Computed values

Calculations on a shorted capacitor of polar (Pca21) Hf0.5Zr0.5O2 (001) between W(110) electrodes (8 cation planes thick, ordered alloy, bcc W strained to fit the film, abrupt single-domain model, polarization counted from cubic fluorite, polarized from bottom to top, with one added O atom in the top electrode, one per 79 Å², neutral cell, planes counted from the interface that the polarization points away from) with r2SCAN+rVV10 (remark: not checked against measurements) yield a band shift due to the defect at cation plane 7, relative to E$_F$ of -0.02 eV and a band shift due to the defect at cation plane 8, relative to E$_F$ of -0.05 eV.

With HSE06-D3(BJ)//r2SCAN+rVV10, we obtain for the etch step CH3F(g) → CH3 (on 1 As) + F (on 1 Ga) (CH3F breaking its C-F bond) on bare In0.5Ga0.5As(110) (1.46 nm² cell) (remark: not checked against measurements; the alloy is an ordered stand-in) an energy change on adsorption of the intact reactant (negative if bound) of -0.42 eV and a ΔE (separated reactants → product) of -1.47 eV.

Calculations on the reaction Rh(acac)(CO)2* + O* → Rh(CH3C(O)CHC(CH2)O)(CO)2* + OH* on Rh(100) (acac: acetylacetonate) with harmonic transition-state theory on optB88-vdW//rev-vdW-DF2 (remark: the same calculation in rev-vdW-DF2 missed its lab check on barriers) yield a lg(k$_f$/s⁻¹) at 200 °C, site-normalised, unit coverages of 3.1, a lg(k$_f$/s⁻¹) at 300 °C, site-normalised, unit coverages of 4.7, a lg(k$_f$/s⁻¹) at 400 °C, site-normalised, unit coverages of 5.8 and a log10 k$_b$ (s⁻¹ per site, unit coverages) at 300 °C of 3.9.

With HSE, we obtain for oxygen vacancy near the a-Y$_2$O$_3$/a-SiO$_2$ interface (d = 0.7 Å from interface 1 into a-Y$_2$O$_3$, first shell 1 Si / 3 Y) (remark: one site in one model; a nearby site is lower; a lower state of another sort isn't counted; a lower structure may be missing; this method missed its lab check) an effective Hubbard correlation energy U of the defect at charge +1 of 0.38 eV.